Simulation summary

Task: estimate the PET-OMat-S (machine-learned potential) result for a substitutional phosphorus impurity at the silicon site (PSi) (site 3 of 4) in ordered Sn0.2Ge0.4Si0.4 (space group Cm) (1/12 substitution).
Answer: ΔE_sub 0.2 eV